Calculated properties

compound; system; theory; remark; result
β-Si3N4(0001) terminated with 6.0 NH2 and 6.0 NH groups per nm²; "reaction Si-N-H* + Si2Cl6 → Si-N-Si(SiCl3)Cl2* + HCl (next cycle's ligand exchange; following N-H* + SiCl4 → N-SiCl3* + HCl and then N-SiCl3* + NH3 → N-SiCl2(NH2)* + HCl and then N-SiCl2(NH2)* + NH3 → N-SiCl(NH2)2* + HCl and then N-SiCl(NH2)2* + NH3 → N-Si(NH2)3* + HCl; the grafted Si is bonded to one NH of the surface; SiCl3 = trichlorosilyl), 1.50 nm² cell"; r2SCAN+rVV10; this method missed its lab check on barriers; "activation energy Ea measured from the adsorbed state 0.35 eV; ΔE‡ relative to separated reactants -0.67 eV; reverse barrier from the adsorbed products 0.09 eV; overall ΔE‡ including the desorption step (greatest rise from any state to any that follows it) 0.69 eV"
α-cristobalite SiO2 cut along the (101) plane and hydroxylated to 4.9 Q³ Si–OH groups per nm²; "etch step (*NH)2(*O)SiF + HF(g) + H2O(g) → (*NH)2SiF2 + *OH + H2O(g) (HF breaking the Si-O back bond, with H2O as the proton's relay; NH in place of two of the site's O neighbours), 1.63 nm² cell"; RPBE//r2SCAN+rVV10; "r2SCAN+rVV10 missed its lab check on barriers; a lower path may exist"; "Ea (from the adsorbed state) 2.36 eV; E(TS) − E(separated reactants) 1.67 eV; reverse barrier from the adsorbed products 1.82 eV"
amorphous Ga2O3; reaction Ga-O + H2 → Ga-H + H-O of one molecule with one Ga-O bond, at one 1.79 Å bond picked for a low transition state, with the attacked Ga bonded to 4 O, and the leaving O to 2 Ga at an angle of 103° to the bond; r2SCAN+rVV10; "barely checked against measurements; a learned potential made the glass; other bonds change too; probably about 0.2 eV too low, to judge by coupled cluster on molecules; the search is unsure in glasses with a metal; reducing the cations instead may be far more favourable"; barrier to reaction from the molecule's energetically most favourable state beside the bond 0.30 eV
(10-14) facet of MgCl2; ligand transfer Cl* + Hacnac → acnac* + HCl (acnac = 4-iminopent-2-en-2-olate), which hands acnac to a top Mg atom (originally bonded to 5 Cl), 1.56 nm² cell; ωB97M-V//r2SCAN+rVV10; r2SCAN+rVV10 missed its lab check on barriers; "Ea from the adsorbed state 1.78 eV; energy of the transition state relative to the isolated reactants 0.16 eV; reverse barrier from the adsorbed products 0.11 eV"
Ge(110) covered by 1 ML H (one per top Ge atom); etch step Br2(g) → Br (held as an anion, near the surface but with no covalent bond to it) + Br (on the site's own Ge and its neighbour Ge), with the surface's Ge-Ge (the named bond) parted (the first reaction of Br2 near the Ge-Ge chain bond of (*Ge)(*GeH)2GeBr), 1.36 nm² cell; HSE06-D3(BJ)//r2SCAN+rVV10 with a ωB97M-V cluster correction; "r2SCAN+rVV10 missed its lab check on barriers; a lower path may exist; another bond may react more easily"; "Ea from the adsorbed state 1.33 eV; energy of the transition state relative to the isolated reactants 1.03 eV; reverse barrier 0.44 eV; highest overall barrier between any state and a later state on the energy profile 1.33 eV"
bare (101) surface of anatase TiO2; "reaction ZnEt* → Zn* + Et* (further dissociation; following ZnEt2 → ZnEt* + Et*; the grafted Zn is bonded to two O of the surface), 1.16 nm² cell"; ωB97M-V//r2SCAN+rVV10; "not checked against measurements; a lower path may exist"; "Ea 1.29 eV; reverse barrier 0.03 eV"
amorphous Al2O3 film surface carrying 7.2 fluorine atoms per nm²; ligand transfer F* + AlCl2(CH3) → Cl* + AlFCl(CH3), which hands Cl to a top Al atom (originally bonded to 2 O and 2 F), 1.11 nm² cell; rev-vdW-DF2//r2SCAN+rVV10; "r2SCAN+rVV10 missed its lab check on barriers; a higher saddle may lie on the way; one patch of a glass that a learned potential made; the surface is metastable, as it has a lower form"; "Ea from the adsorbed state 0.57 eV; energy of the transition state relative to the isolated reactants -1.08 eV; reverse barrier from the adsorbed products 0.17 eV; Ea,overall (largest rise from any state to a later one, incl. desorption) 1.64 eV"
bare GaAs(110) surface; "reaction In(CH3)3(g) → In(CH3)2* + CH3* (dissociative adsorption; In(CH3)2 goes to the As atom and CH3 to the Ga atom) at two bonded surface atoms (bare Ga and bare As), 1.35 nm² cell"; r2SCAN+rVV10; "this method missed its lab check on barriers; a lower path may exist; no saddle was found; the barrier from the intact adsorbed state is unknown"; activation energy from the start of the reaction path 0.00 eV
Si0.5Ge0.5(100)-(2×1):Cl (one Cl per dimer atom); "etch step (*Ge)SiCl3 + *Ge-Cl → *Ge + *Ge + SiCl4(g) (SiCl4 leaving, with a neighbour's Cl; once the site has reacted with 2 Cl2), at the Si that starts bonded to Cl at 2.07, Cl at 2.07, Cl at 2.08, Cl at 2.68 and Ge at 2.55 Å, whose 2.55 Å bond breaks, 1.22 nm² cell"; HSE06-D3(BJ)//r2SCAN+rVV10; "r2SCAN+rVV10 missed its lab check on barriers; includes the strain of a crowded layer; one random arrangement of the alloy"; "Ea 0.33 eV; effective activation energy Ea,eff (largest rise from any state to any subsequent state, desorption included) 0.39 eV"
Ge(001)-(2×1) with no spectator adsorbates around the reaction site; "reaction SiH3* → SiH2* + H* (decomposition of an adsorbed fragment; the group's H moves to a surface Ge atom that is three or more bonds from its site, and its Si atom bonds to a surface Ge atom that is two bonds from its site) at the two atoms of one dimer (Ge-SiH3 and Sn-H), 2.56 nm² cell"; RPBE//r2SCAN+rVV10; "r2SCAN+rVV10 missed its lab check on barriers; a bare dimer is flat rather than buckled in some state; a spin crossing wasn't calculated; a structure isn't fully relaxed"; "Ea 1.44 eV; reverse barrier 0.79 eV"
Si(111) with a monolayer of Br (one on each outermost Si atom); etch step (*Si)3SiBr + HCl(g) → (*Si)2SiBrCl + *SiH (HCl breaking the Si-Si back bond), 1.15 nm² cell; r2SCAN+rVV10; this method missed its lab check on barriers; "Ea (from the adsorbed state) 3.73 eV; E(TS) − E(separated reactants) 3.55 eV; reverse barrier 1.53 eV; overall barrier height (largest energy of any state relative to any preceding state) 3.73 eV"
hydroxylated bixbyite Y2O3(111) surface with a bridging OH density of 3.1 nm⁻²; reaction O-H* + WF6 → O-WF5* + HF (first ligand exchange), 1.94 nm² cell; rev-vdW-DF2//r2SCAN+rVV10; "r2SCAN+rVV10 missed its lab check on barriers; a higher saddle may lie on the way; a more strongly bound state lies off this path; other bonds change too"; Ea from the adsorbed state 1.51 eV
hydroxylated bixbyite In2O3(111), with 3.4 bridging OH per nm²; reaction OH* + EtOH → OEt* + H2O (surface group's replacement), 1.78 nm² cell; rev-vdW-DF2//r2SCAN+rVV10; "not checked against measurements; the barrier may be largely the molecule's release from another site"; "Ea from the adsorbed state 0.47 eV; apparent activation energy (TS relative to the separated reactants) -0.63 eV; reverse reaction barrier, largest minimum-to-saddle-point rise 0.24 eV; Ea,overall incl. desorption (largest energy increase from any state to a later one) 0.99 eV"
hydroxylated monoclinic-phase HfO2(-111) slab with 2.3 on-top OH, 2.3 bridging OH and 2.3 H2O per nm²; reaction O-H* + SiH(NMe2)3 → O-SiH(NMe2)2* + HNMe2 (first ligand exchange), 1.31 nm² cell; HSE06-D3(BJ)//r2SCAN+rVV10; r2SCAN+rVV10 missed its lab check on barriers; "Ea from the adsorbed state 0.68 eV; apparent activation energy (TS relative to the separated reactants) -0.33 eV; reverse barrier from the adsorbed products 1.40 eV; Ea,overall incl. desorption (largest energy increase from any state to a later one) 0.68 eV"
LaCl3(10-10); ligand transfer Cl* + H(Me2amd) → Me2amd* + HCl (Me2amd = N,N'-dimethylacetamidinate), which hands Me2amd to a top La atom (originally bonded to 8 Cl), 1.96 nm² cell; HSE06-D3(BJ)//r2SCAN+rVV10; "r2SCAN+rVV10 missed its lab check on barriers; a lower path may exist"; "Ea from the adsorbed state 1.86 eV; energy of the transition state relative to the isolated reactants 0.36 eV; reverse barrier from the adsorbed products 0.08 eV; Ea,overall (largest rise from any state to a later one, incl. desorption) 2.03 eV"
amorphous Zn2SiO4; reaction Zn-O + H2 → Zn-H + H-O of one molecule with one Zn-O bond, at one 3.4 Å bond picked for a low transition state, with the attacked Zn bonded to 3 O, and the leaving O to 1 Si and 1 Zn at angles of 107° and 120° to the bond; r2SCAN+rVV10; "barely checked against measurements; a learned potential made the glass; other bonds change too; probably about 0.2 eV too low, to judge by coupled cluster on molecules; the search is unsure in glasses with a metal; reducing the cations instead may be far more favourable; the attacked bond doesn't fully break"; barrier to reaction from the molecule's energetically most favourable state beside the bond 0.10 eV
clean GaSb(110); "reaction AsH3(g) → AsH2* + H* (dissociative adsorption; AsH2 goes to the Ga atom and H to the Sb atom) at two bonded surface atoms (bare Ga and bare Sb), 1.58 nm² cell"; rev-vdW-DF2//r2SCAN+rVV10; r2SCAN+rVV10 missed its lab check on barriers; "Ea from the adsorbed state 0.96 eV; apparent activation energy (TS relative to the separated reactants) 0.48 eV; reverse barrier 0.62 eV"
AlN(10-10) with every surface Al capped by one NH2 and every surface N by one H; "reaction N-H* + N-Ti(NH2)3* → (N)2Ti(NH2)2* + NH3 (condensation; following N-H* + TiCl4 → N-TiCl3* + HCl and then N-TiCl3* + NH3 → N-TiCl2(NH2)* + HCl and then N-TiCl2(NH2)* + NH3 → N-TiCl(NH2)2* + HCl and then N-TiCl(NH2)2* + NH3 → N-Ti(NH2)3* + HCl; the grafted Ti is bonded to one NH and one NH2 of the surface), 0.93 nm² cell"; HSE06-D3(BJ)//r2SCAN+rVV10; not checked against measurements; "Ea 0.39 eV; reverse barrier from the adsorbed products 0.49 eV"
amorphous GeS2 network; reaction Ge-S + NH3 → Ge-NH2 + H-S of one molecule with one Ge-S bond, at one 2.22 Å bond picked as typical, with the attacked Ge bonded to 4 S, and the leaving S to 2 Ge at an angle of 100° to the bond; r2SCAN+rVV10; "barely checked against measurements; a learned potential made the glass; other bonds change too; probably about 0.2 eV too low, to judge by coupled cluster on molecules; the highest of 2 saddles; includes the molecule's move from another atom, where it may react more easily"; barrier to reaction from the molecule's energetically most favourable state beside the bond 1.21 eV
bare wurtzite ZnO(10-10); ligand transfer O* + BF3 → O-BF2* + F*, which hands F to a top Zn atom (originally bonded to 3 O), 1.34 nm² cell; r2SCAN+rVV10; "not checked against measurements; a higher saddle may lie on the way"; Ea from the adsorbed state 0.50 eV
amorphous Si28B24N54C8H10 cell representing SiBCN with 8 at.% H; reaction B-N + CH3OH → B-OCH3 + H-N of one molecule with one B-N bond, at one 1.45 Å bond picked for a low transition state, with the attacked B bonded to 3 N, and the leaving N to 1 H and 2 B at angles of 104° and 118° to the bond; r2SCAN+rVV10; "barely checked against measurements; the glass is a bond-switching model; this glass's gap and easiest reactions may be those of defects; probably about 0.2 eV too low, to judge by coupled cluster on molecules; next to no barrier is left with zero-point energy; the attacked bond doesn't fully break"; barrier to reaction from the molecule's energetically most favourable state beside the bond 0.06 eV
amorphous MgSiO3 network; reaction Mg-O + NH3 → Mg-NH2 + H-O of one molecule with one Mg-O bond, at one 2.19 Å bond picked as typical, with the attacked Mg bonded to 6 O, and the leaving O to 1 Si and 3 Mg at angles of 90°, 90° and 99° to the bond; rev-vdW-DF2 on r2SCAN+rVV10 geometries; "barely checked against measurements; a learned potential made the glass; other bonds change too; probably about 0.2 eV too low, to judge by coupled cluster on molecules; the search is unsure in glasses with a metal; includes the molecule's move from another atom, where it may react more easily; leaves out any barrier to the bond's final parting; a higher saddle may lie on the way"; barrier to reaction from the molecule's energetically most favourable state beside the bond 2.75 eV
α-AlF3(01-12) with one added AlF3 unit; ligand transfer F* + SnCl4 → Cl* + SnFCl3, which hands Cl to the added Al atom (originally bonded to 5 F), 1.92 nm² cell; rev-vdW-DF2//r2SCAN+rVV10; "r2SCAN+rVV10 missed its lab check on barriers; a lower path may exist"; "Ea from the adsorbed state 1.69 eV; energy of the transition state relative to the isolated reactants 0.57 eV; reverse barrier from the adsorbed products 1.55 eV; Ea,overall (largest rise from any state to a later one, incl. desorption) 1.77 eV"
clean GaP(110); etch step NF3(g) → F (on 1 Ga) + NF2 (on 1 P) (NF3 breaking its N-F bond), 1.25 nm² cell; r2SCAN+rVV10; not checked against measurements; "Ea from the adsorbed state 0.13 eV; energy of the transition state relative to the isolated reactants -0.13 eV; reverse barrier 2.21 eV; highest overall barrier between any state and a later state on the energy profile 0.13 eV"